Calculated properties

Task: estimate the r²SCAN result for a (100)-oriented tetragonal Hf2CuIn surface (I4/mmm, #139) (8.8 Å thick).
Answer: surface energy per unit area 1.7 J/m2

Q: What does r²SCAN give for the (0001) surface of Mn3Ni (P63/mmc) (5.9 Å film)?
A: The surface energy per unit area is 1.4 J/m2.

Q: What does HSE give for a neutral Mo-on-Ti antisite (Mo_Ti) in tetragonal TiMo7 (P4/mmm, #123) (32-atom simulation cell)?
A: The density of electronic states g(E) within roughly 0.4 eV on either side of the Fermi level is 0.409 states/eV per atom.

Task: estimate the HSE result for O substituting for F in LuF3 (Pm-3m) (1 in 24).
Answer: computed widest gap in the density of states around E_F 3.867 eV, computed electronic gap between occupied and empty levels 3.584 eV, net spin magnetization integrated over the cell 1 μ_B and maximum local spin moment 0.736 μ_B